First-principles data

[hybrid DFT (HSE06)] HfNbTa2Ge2 (space group Cmcm), at 5 GPa: atomic volume = 17.2 A^3/atom